First-principles data

| compound | space group | system | theory | remark | result |
|---|---|---|---|---|---|
| YAl | Cmcm | randomly distributed Y vacancies, defect-to-lattice-site ratio 6.2:100, corresponding to 12% of the yttrium positions | DFT (PBEsol) | even the perfect host changes shape in PBEsol, so it may not keep this structure; the lattice partly rebuilt itself on relaxing; a cell changed shape, which a film might not allow | density 3.88 g/cm³; volume change from the perfect crystal with as many sites (uncertain by 0.5 points or more) -9.1 % |
| Ca- and Ta-codoped o-Hf0.5Zr0.5O2 (Pca2₁), Ca at 3.12% and Ta at 6.25% of the cation sublattice | - | fully relaxed, single Zr15Hf14Ta2CaO64 SQS | r2SCAN+rVV10 | - | density 8.201 g/cm³; effective polar phonon frequency 307 cm-1 |
| solid Fe(C7H3N2)(C5H5) (C7H3N2 has SMILES N#CC1=CC=CC1=C=[N-]) | - | molecular solid, P21/m, 2 f.u. per primitive cell | rev-vdW-DF2 | - | density 1.686 g/cm³; lattice constant along the unique axis 11.410 Å; lowest optical phonon wavenumber at Γ 42 cm-1 |
| solid Fe(C6H6O)(CO)3 (C6H6O has SMILES C=c1ccoc1=C) | - | molecular solid, P2/c, 4 f.u. per primitive cell | rev-vdW-DF2 | - | density 1.683 g/cm³; lattice constant along the unique axis 6.489 Å; lowest optical phonon wavenumber at Γ 19 cm-1 |